Computed values

| Formula | Symmetry | Case | Functional | Remark | Result |
|---|---|---|---|---|---|
| AuBiIn2Sn | P3m1, no. 156 | +1.5% isotropic strain within the (0001) plane | DFT-PBEsol | - | mean atomic volume 27.0 Å³ per atom |
| TiVMoGa4 | I-4m2 | - | MS0 | doubtful: it includes the strain energy of another functional's geometry | formation enthalpy -0.34 eV per atom |
| B3InN4 | Amm2, no. 38 | +1.5% equibiaxial strain in (010), other strain components zero | hybrid DFT (HSE06) | - | calculated energy band gap 1.97 eV |
| Ni2Pd2Si | Cmmm, no. 65 | - | MVS | - | density of electronic states g(E) within roughly 0.2 eV on either side of the Fermi level 0.631 states/eV per atom |
| Cl3PbRb | R-3, no. 148 | - | evGW0@r2SCAN | - | calculated energy band gap 5.92 eV |
| SeSnTe | P3m1, no. 156 | - | DFT (LDA) | - | density of electronic states g(E) within roughly 0.2 eV on either side of the Fermi level 0.560 states/eV per atom; average Fermi velocity 7.429 10⁵ m/s |
| S2W | - | two-dimensional structure, biaxial in-plane strain ε = +1% | Stillinger-Weber (force field) | without LO-TO splitting | ω_max(Γ) 487 cm-1 |
| FeNi9Cu2 | P4/mmm | - | DFT (r2SCAN) | - | net magnetic moment μ 0.72 μ_B/atom |